TaNbPd in P4/nmm, (100) surface, 4.9 Å film by HSE06 (remark: doubtful: it includes the strain energy of another functional's geometry) => surface energy per unit area 2.6 J m⁻²
intermetallic MoIr2 in #62, (100) surface, 9.5 Å thick film by PBEsol => surface energy per unit area 3.3 J m⁻²
Au2Ag3 in Fdd2, (010) surface, 10.5 Å film by r²SCAN+SOC (remark: doubtful: it includes the strain energy of another functional's geometry) => surface energy per unit area 0.9 J m⁻²
intermetallic MoPt2 in #71, (001) surface, 4.1 Å thick film by LDA => surface energy per unit area 3.3 J m⁻²